Simulation summary

We ran r2SCAN+rVV10 on C4H12F6N10Si [P-1, no. 2] and found that its electron density of states mass is 3.6 m_e, its effective density of conduction states at 300 K is 1.7e+20 per cm³, its distance to the next conduction band is 0.35 eV, its hole mass is 4.3 m_e, its hole density of states mass is 4.9 m_e and its effective density of valence states at 300 K is 2.8e+20 per cm³.
When InPd2Ba [R-3m, no. 166] is calculated with r2SCAN, the calculated band gap is 0.00 eV.